DFT results

HSE06 ΔSCF on r²SCAN+rVV10 geometries run on β-Si3N4(0001) (6.0 NH2/nm², 6.0 NH/nm²), surface N atom (bonded to 2 Si, and to Hf of the adsorbate; 1.4 Å below the adsorbate-free surface's top heavy atom) beside the adsorbed product of the step Hf-N-H* + Ti(NMe2)4 → Hf-N-Ti(NMe2)3* + HNMe2 (earlier: HfCl4 binds at N-H and loses Cl as HCl, then NH3 replaces the grafted group's Cl with NH2, releasing HCl (three times)), surface coverage 0.67 nm⁻² (remark: its lab check passed, but had no case like this; the product may have lower forms) finished: core-level N 1s binding energy (from the vacuum level of the adsorbate-free surface, calibrated to one measured line) = 399.56 eV, core-level N 1s binding-energy shift (relative to the substrate's own line) = -0.88 eV
r²SCAN ΔSCF on r²SCAN+rVV10 geometries run on (101)-oriented α-cristobalite SiO2 with a single-silanol surface concentration of 4.9 × 10¹⁴ cm⁻², N atom (in a molecule with no bond to the surface; bonded to H and 2 C; donating an H bond to O) of intact adsorbed imidazole, surface coverage 0.61 nm⁻² (remark: its lab check passed, but had no case like this) finished: core-level N 1s binding energy (from the vacuum level of the adsorbate-free surface, calibrated to one measured line) = 406.26 eV